Calculated properties

| crystal | symmetry | functional | result |
|---|---|---|---|
| MgGeAs2 | I-42d | LDA | computed smallest valence-to-conduction band gap at the same k-point 0.733 eV |
| KCuC2 | P4/mmm, #123 | HSE | bulk modulus B_0 32 GPa |